Computed values

1. amorphous InGaZnO4 (a-InGaZnO4), O atom (bonded to 3 Ga at 1.78 to 1.92 Å), defect-free, quenched sample 3: DFT (r2SCAN) (remark: such values missed their lab check; a learned potential made the glass) ¹⁷O quadrupole coupling constant (C_Q) 5.02 MHz, quadrupolar asymmetry parameter ηQ 0.29